Simulation summary

a-Si₃N₄ with 4.3 NH₂/nm² and 4.3 NH/nm², surface N atom (bonded to 2 H and Si, and to Hf of the adsorbate; 0.1 Å above the adsorbate-free surface's top heavy atom) beside intact adsorbed Hf(OMe)4, coverage 0.86 per nm² by r2SCAN on r2SCAN+rVV10 geometries (remark: one small patch, and a learned potential made the glass; the surface is metastable, as it has a lower form) -> ground-state Bader charge of N -1.62 e, Bader charge of N with the core hole (hole charge included) -1.42 e